DFT results

Si0.5Ge0.5(100)-(2×1):H (1 H per dimer atom), Mo(CO)6 adsorbed, 1.22 nm² cell
functional: r2SCAN+rVV10
remark: one random arrangement of the alloy
closest C···H contact, C of the molecule to H of the surface: 2.78 Å